Computed values

Compound & Symmetry & System & Functional & Remark & Result \\
\hline
Al8AsP3Sb4 & R3m & - & GGA-PBEsol & - & lattice parameter along the a axis 8.252 Å; c-axis lattice parameter 20.32 Å; ρ 3.619 g/cm^3; mean nearest-neighbour distance 2.461 Å; shortest bond length from P to its first coordination sphere 2.380 Å; longest P bond length in the first coordination shell 2.479 Å \\
tetragonal ordered Hg0.5Zn0.5Te & P-4m2, no. 115 & uniaxial [001] strain of -4.5% & GGA-PBEsol & - & strain energy Es 5.829 meV atom⁻¹; stress along the uniaxial loading direction (positive for tension) -1.200 GPa \\
monoclinic MnVSi2 & P2_1, no. 4 & - & WC & - & D(E) averaged from about 0.2 eV below to about 0.2 eV above EF 0.805 states/eV per atom; spin polarisation in the vicinity of the Fermi level 2.26 %; largest on-site spin moment 0.625 μ_B \\
BaCaSn2O6 & Fm-3m & - & rigid-ion Morse (force field) & - & Hill-averaged shear modulus GH 93.43 GPa; E_VRH 233.6 GPa; elastic stiffness c11 286.9 GPa; elastic stiffness c12 90.35 GPa; elastic stiffness c44 90.35 GPa; Poisson's ratio (Voigt–Reuss–Hill average) 0.250 \\
TlCrF3 & Pm-3m & - & GGA-PBE & - & net spin moment 0.80 μB per atom \\
orthorhombic ordered Hf0.8Ti0.2Si & Immm, no. 71 & - & GGA-PBEsol & - & D(E) averaged from about 0.2 eV below to about 0.2 eV above EF 0.249 states/eV per atom \\
stannite Cu2CdSnSe4 & I-42m & +3% biaxial strain in the (001) plane & GGA-PBE & doubtful & average of the two in-plane principal stresses (tension taken as positive) 1.628 GPa \\
ZrSeTe & - & sheet, keeping the MoSeTe lattice & HSE & doubtful: this k-mesh is coarse for a metal & WF 4.64 eV \\